Computed values

Task: estimate the BEEF-vdW result for the Ru2IrCuAl2(101) surface (space group P4/mmm) (t_film = 8.4 Å).
Answer: density of states N(E) averaged over approximately EF ± 0.2 eV 1.101 states/eV per atom